Crystal  Symmetry  System  Method  Result
wurtzite gallium(III) nitride  P6₃mc  (Be_Ga + Beᵢ) complex, charge +1, Cs symmetry, local vibrational mode: the 2nd highest of 10  r²SCAN  proportion of the vibrational mode's kinetic energy carried by the defect Be with the larger separation from its closest N 0.41; mode kinetic energy fraction on N at 1.68 Å from the defect's Be 0.35; fractional contribution to the mode's kinetic energy from the defect beryllium atom whose nearest nitrogen neighbour is closer 0.04; mode kinetic energy fraction on N at 1.59 Å from the defect's Be 0.03; displacement angle θ from the c axis (defect Be with the longer nearest-N distance) 42 °
4H-silicon carbide  -  (Cᵢ + Cᵢ) complex, 4H polytype, charge +1, Cs symmetry, local vibrational mode: the 3rd highest of 4, shared by the defect's C and C  r²SCAN  fraction of the mode's kinetic energy on the other of the two defect C atoms 0.48; KE(C)/KE(mode) for one of the defect's two C atoms 0.21; squared amplitude of the mode's normalized mass-weighted eigenvector on one C atom 1.43 Å from the defect's C 0.15; squared amplitude of the mode's normalized mass-weighted eigenvector on one C atom 1.39 Å from the defect's C 0.12; angle between the c axis and the displacement of the other of the two C atoms in the defect 46 °